Calculated properties

K7O2ICl2 (I4/mmm)
functional: HSE
calculated band gap: 2.1 eV

Ag4Zn3In (Immm)
functional: r²SCAN
elastic constant (C11): 105 GPa
elastic constant (C12): 91.8 GPa
elastic constant (C13): 81.3 GPa
elastic constant (C22): 140 GPa
elastic constant (C23): 51.0 GPa
elastic constant (C33): 124 GPa